tetragonal ZrNiCuSi2 in I-4m2, -1.2% uniaxial strain along [100] by HISS -> density of states within about 0.2 eV of the Fermi level 0.178 states/eV per atom, energy relative to the unstrained cell 1.352 meV/atom, uniaxial stress, positive in tension -2.572 GPa
tetragonal CrAsSiO in P4/nmm by MS-PBEl (remark: doubtful) -> density of states within about 0.2 eV of the Fermi level 0.190 states/eV per atom